Simulation summary

Crystal & Symmetry & Theory & Incompressibility [GPa] \\
\hline
CoPtNi & #156 & EAM (force field) & 187 \\
In2AsO5 & #2 & MACE-MPA-0 (machine-learned potential) & 82 \\
InAlNSb & #160 & PET-MAD-S 1.6 (machine-learned potential) & 69 \\
AgSe3 & #229 & MACE-MPA-0 (machine-learned potential) & 61 \\
ordered InSe0.75S0.25 & #6 & PET-MAD-S 1.6+D3(BJ) (machine-learned potential) & 33 \\
Cu2WS2Se2 & #35 & PBE+D3(BJ) & 30 \\
MgCd2Zn2Te5 & #44 & GGA-PBEsol & 43 \\
tetragonal PtS & - & r²SCAN & 145 \\